First-principles data

Crystal, Symmetry, System, Method, Remark, Result
MgBe2Se3, Cmc21, -, r²SCAN+rVV10, -, volume per atom 19.7 Å^3/atom
LiTi₃Te₆, "P3̄1m, no. 162", -, r²SCAN+rVV10, the magnetic order is undecided, total magnetic moment per atom 0.10 Bohr magnetons per atom
cristobalite-type BAsO4, I-4, (100) surface, DFT-r2SCAN, -, surface energy γ 0.66 J/m²
CrHf3S8, R-3m, -, r²SCAN+rVV10, -, ρ_calc 5.41 g/cm³; formation energy with respect to competing phases 92 meV per atom; E_coh per atom 5.52 eV/atom; D(E_F) 0.50 per eV per atom
RbCuPdS₅, "P2₁/m, no. 11", -, r²SCAN+rVV10, -, electron band mass 2.15 m0
Zr₄PdGa(201), "P4/mcc, no. 124", -, DFT-r2SCAN, -, WF 3.71 eV
G-La₂Si₂O₇, -, -, r²SCAN+rVV10, -, ΔH_f -3.53 eV/atom
Ga₂Ti₅N₃, "R3̄m, no. 166", O interstitial (Oᵢ), DFT-r2SCAN, -, O binding energy (one added atom) 2.67 eV; relaxation volume Ω_rel of an interstitial oxygen atom 10.5 Å³; change in total cell magnetisation on addition of one oxygen atom 0.00 μB
GeTe, "Cmc2₁, no. 36", -, r²SCAN+rVV10, -, total magnetic moment per atom 0.00 Bohr magnetons per atom
Y4Zn3Al, Pmmm, -, DFT-r2SCAN, -, equilibrium crystal shape (ECS) elongation 1.01; equilibrium morphology flatness 1; weighted surface energy of the Wulff shape 1.208 J/m²; formation energy of a 5 nm nanoparticle -0.185 eV/atom; Wulff shape sphericity Ψ 0.95
CoNi2, Immm, (015) surface, DFT-r2SCAN, -, surface energy γ 2.47 J/m²
CaCdTi₂O₆, "R3, no. 146", -, DFT-r2SCAN, -, volume per atom 12.0 Å^3/atom
Pd₄Ge(201̄), "P1̄, no. 2", -, DFT-r2SCAN, -, WF 4.87 eV
RhSnS, "Pbca, no. 61", -, G0W0 with spin-orbit coupling, -, calculated band-gap energy 0.88 eV
Ag₂SnTeSe₂, "Cmc2₁, no. 36", -, DFT-HSE06, -, calculated lowest direct bandgap 0.75 eV
Ca₈La₈Fe₈Sn₇RuO₄₈, "P1, no. 1", -, HSEsol, the magnetic order is undecided, total magnetic moment per atom 0.03 Bohr magnetons per atom